[rev-vdW-DF2] Ru(CH3C(O)CHC(CH2)O)(acac)(CO)2 adsorbed on Ru(10-11), acac: acetylacetonate (remark: this method missed its lab check): energy of formation from Ru(s), CH₄(g), H₂O(g) and H₂(g) = 9.63 eV
[rev-vdW-DF2] NH2NH adsorbed on Rh(111) precovered with 11.9 F per nm², 1.01 nm² cell (remark: this method missed its lab check on clean surfaces): ΔE_f [NH₃(g)/H₂(g) reference] = -0.33 eV, shift in adsorption energy vs. the clean surface (positive if weaker) = -0.78 eV
[optB88-vdW//rev-vdW-DF2] cyclo[CCH(O)CCHCHCH]* on Mo(111) (remark: the same calculation in rev-vdW-DF2 missed its lab check): ΔE_f (vs. H₂O(g), CH₄(g), H₂(g)) = 5.01 eV
[r²SCAN+rVV10//rev-vdW-DF2] CH₃C adsorbed on the Al/Ir termination of IrAl(110) (remark: the same calculation in rev-vdW-DF2 missed its lab check): ΔE_f [CH₄(g)/H₂(g) reference] = 1.77 eV
[HSE06] one Cl atom replacing one O atom in a-InGaZnO₄ at a reduced density of 5.24 g/cm³, in place of an O atom that was bonded to Ga at 1.86 and 1.90 Å and Zn at 2.03 and 2.27 Å, Fermi level at the bottom of the conduction band, with 1/2 Cl₂ and 1/2 O₂ as references (remark: a learned potential made the glass; not checked against measurements; one site in one model): E^f (q = +1) = 2.15 eV